Calculated properties

r²SCAN gives K₃NpO₄(OH)₂·2H₂O (P2₁/c) a vibrational Helmholtz free energy at 50 K of 140 meV atom⁻¹, a vibrational Helmholtz free energy at 100 K of 137 meV atom⁻¹, a vibrational Helmholtz free energy at 200 K of 127 meV atom⁻¹, a vibrational Helmholtz free energy at 298 K of 110 meV atom⁻¹, a vibrational Helmholtz free energy at 600 K of 27 meV atom⁻¹ and a vibrational Helmholtz free energy at 1000 K of -129 meV atom⁻¹.
r²SCAN predicts that PdSO₄ (C2/c) has a vibrational Helmholtz free energy at 50 K of 91 meV atom⁻¹, a vibrational Helmholtz free energy at 100 K of 90 meV atom⁻¹, a vibrational Helmholtz free energy at 200 K of 81 meV atom⁻¹, a vibrational Helmholtz free energy at 298 K of 65 meV atom⁻¹, a vibrational Helmholtz free energy at 600 K of -12 meV atom⁻¹ and a vibrational Helmholtz free energy at 1000 K of -165 meV atom⁻¹.
r2SCAN+rVV10 gives YCl₄ (C2/m) a vibrational Helmholtz free energy at 50 K of 27 meV atom⁻¹, a vibrational Helmholtz free energy at 100 K of 20 meV atom⁻¹, a vibrational Helmholtz free energy at 200 K of -6 meV atom⁻¹, a vibrational Helmholtz free energy at 298 K of -43 meV atom⁻¹, a vibrational Helmholtz free energy at 600 K of -199 meV atom⁻¹ and a vibrational Helmholtz free energy at 1000 K of -465 meV atom⁻¹.
r²SCAN predicts that Sm₂BaO₄ (Pnma) has a vibrational Helmholtz free energy at 50 K of 47 meV atom⁻¹, a vibrational Helmholtz free energy at 100 K of 44 meV atom⁻¹, a vibrational Helmholtz free energy at 200 K of 30 meV atom⁻¹, a vibrational Helmholtz free energy at 298 K of 7 meV atom⁻¹, a vibrational Helmholtz free energy at 600 K of -104 meV atom⁻¹ and a vibrational Helmholtz free energy at 1000 K of -308 meV atom⁻¹.
r²SCAN predicts that BaPtAs₂O₈ (C2/m) has a vibrational Helmholtz free energy at 50 K of 73 meV atom⁻¹, a vibrational Helmholtz free energy at 100 K of 70 meV atom⁻¹, a vibrational Helmholtz free energy at 200 K of 60 meV atom⁻¹, a vibrational Helmholtz free energy at 298 K of 42 meV atom⁻¹, a vibrational Helmholtz free energy at 600 K of -48 meV atom⁻¹ and a vibrational Helmholtz free energy at 1000 K of -220 meV atom⁻¹.
r²SCAN predicts that AlCaGeF (P4/nmm) has a vibrational Helmholtz free energy at 50 K of 39 meV atom⁻¹, a vibrational Helmholtz free energy at 100 K of 37 meV atom⁻¹, a vibrational Helmholtz free energy at 200 K of 22 meV atom⁻¹, a vibrational Helmholtz free energy at 298 K of -2 meV atom⁻¹, a vibrational Helmholtz free energy at 600 K of -118 meV atom⁻¹ and a vibrational Helmholtz free energy at 1000 K of -331 meV atom⁻¹.
r2SCAN+U predicts that FeLaTeO₆ (P3̄1c) has a vibrational Helmholtz free energy at 50 K of 67 meV atom⁻¹, a vibrational Helmholtz free energy at 100 K of 66 meV atom⁻¹, a vibrational Helmholtz free energy at 200 K of 56 meV atom⁻¹, a vibrational Helmholtz free energy at 298 K of 40 meV atom⁻¹, a vibrational Helmholtz free energy at 600 K of -47 meV atom⁻¹ and a vibrational Helmholtz free energy at 1000 K of -218 meV atom⁻¹.
r2SCAN+U gives BaNi2V2O8 (R-3) a vibrational Helmholtz free energy at 50 K of 69 meV atom⁻¹, a vibrational Helmholtz free energy at 100 K of 68 meV atom⁻¹, a vibrational Helmholtz free energy at 200 K of 58 meV atom⁻¹, a vibrational Helmholtz free energy at 298 K of 41 meV atom⁻¹, a vibrational Helmholtz free energy at 600 K of -47 meV atom⁻¹ and a vibrational Helmholtz free energy at 1000 K of -219 meV atom⁻¹.
r²SCAN gives ScKS₂ (R3̄m) a vibrational Helmholtz free energy at 50 K of 36 meV atom⁻¹, a vibrational Helmholtz free energy at 100 K of 34 meV atom⁻¹, a vibrational Helmholtz free energy at 200 K of 19 meV atom⁻¹, a vibrational Helmholtz free energy at 298 K of -6 meV atom⁻¹, a vibrational Helmholtz free energy at 600 K of -126 meV atom⁻¹ and a vibrational Helmholtz free energy at 1000 K of -344 meV atom⁻¹.
r²SCAN gives Nd4Si3S12 (R3c) a vibrational Helmholtz free energy at 50 K of 44 meV atom⁻¹, a vibrational Helmholtz free energy at 100 K of 40 meV atom⁻¹, a vibrational Helmholtz free energy at 200 K of 25 meV atom⁻¹, a vibrational Helmholtz free energy at 298 K of -1 meV atom⁻¹, a vibrational Helmholtz free energy at 600 K of -119 meV atom⁻¹ and a vibrational Helmholtz free energy at 1000 K of -333 meV atom⁻¹.
r2SCAN+rVV10 gives MoCrSe₂S₂ (P6̄m2) a vibrational Helmholtz free energy at 50 K of 45 meV atom⁻¹, a vibrational Helmholtz free energy at 100 K of 43 meV atom⁻¹, a vibrational Helmholtz free energy at 200 K of 30 meV atom⁻¹, a vibrational Helmholtz free energy at 298 K of 8 meV atom⁻¹, a vibrational Helmholtz free energy at 600 K of -100 meV atom⁻¹ and a vibrational Helmholtz free energy at 1000 K of -302 meV atom⁻¹.
r2SCAN+rVV10 gives Ga₂MgTe₄ (P4̄2m) a vibrational Helmholtz free energy at 50 K of 24 meV atom⁻¹, a vibrational Helmholtz free energy at 100 K of 18 meV atom⁻¹, a vibrational Helmholtz free energy at 200 K of -8 meV atom⁻¹, a vibrational Helmholtz free energy at 298 K of -45 meV atom⁻¹, a vibrational Helmholtz free energy at 600 K of -202 meV atom⁻¹ and a vibrational Helmholtz free energy at 1000 K of -469 meV atom⁻¹.